Computed values

compound & space group & case & method & remark & result \\
\hline
TiSiCSn & Pmm2, #25 & - & rev-vdW-DF2 & - & formation enthalpy 0.41 eV/atom \\
marcasite-type RuSb$_2$ & Pnnm, #58 & +2% (001) biaxial strain, out-of-plane dimension fixed & PET-OMat-S+D3(BJ) (machine-learned potential) & - & softest optical mode frequency at q = 0 (negative if unstable) 88.05 cm^-1 \\
YbMn$_2$SbBi & P3m1, #156 & - & PBEsol & - & cell parameter a 4.391 Å; c 7.340 Å; density 8.313 g/cm3; mean nearest-neighbor separation 2.736 Å; shortest Yb–neighbor distance in the first coordination shell 3.117 Å; first-shell Yb bond distance (max.) 3.146 Å \\
Ta$_3$Al$_5$ & Pmmm, #47 & - & PET-OMAD-S (machine-learned potential) & - & G$_{VRH}$ 85.58 GPa; Young's modulus (Voigt–Reuss–Hill average) 214.1 GPa \\
LiCr$_2$InF$_8$ & I422, #97 & - & MACE-MPA-0 (machine-learned potential) & without LO-TO splitting & top zone-centre optical mode 475 cm^-1 \\
RuFe & Cm, #8 & - & r²SCAN & doubtful & mean density of states in a window of roughly ±0.2 eV centred on E$_F$ 1.391 states/eV per atom \\
KLaHfBiO6 & F-43m & - & PBEsol & - & formation enthalpy -2.40 eV/atom \\
Ge3SiC & R3m & - & PBEsol & - & average volume per atom 17.8 A^3/atom \\
B2 CoAl & - & at a pressure of 10 GPa & SevenNet-0 (machine-learned potential) & without LO-TO splitting & top zone-centre optical mode 295 cm^-1 \\
TaCu & R$\bar{3}$m, #166 & - & PBEsol & doubtful: it includes the strain energy of another functional's geometry & formation enthalpy 0.27 eV/atom \\
Co$_3$Pt$_2$Pd & P4/mmm, #123 & +1.6% [110] uniaxial strain & SevenNet-l3i5 (machine-learned potential) & - & average volume per atom 13.6 A^3/atom \\
CsLi$_3$S$_2$ & P$\bar{3}$m1, #164 & - & WC & doubtful: it includes the strain energy of another functional's geometry & formation enthalpy -1.01 eV/atom \\